crystal; symmetry; theory; E_form [eV per atom]; experiment
rhombohedral bismuth triselenide; -; r²SCAN, corrected for spin-orbit coupling; -0.32; formation enthalpy -33.5 kcal/mol (298 K, high-temperature calorimetry)
intermetallic HoAu2; I4/mmm, tetragonal; HSEsol; -0.92; -